CuBe₂GaS₄ (I4̄2m, tetragonal), manganese atom occupying a gallium lattice site by the study of a defect (r2SCAN, against HSE06's band edges) => defect formation enthalpy at mid-gap EF under the growth conditions most favourable to the defect -0.30 eV
magnesite (MgCO3) (R-3c), interstitial H by the study of a defect (r2SCAN+rVV10, against HSE06's band edges) => defect formation enthalpy at mid-gap EF under the growth conditions most favourable to the defect 2.17 eV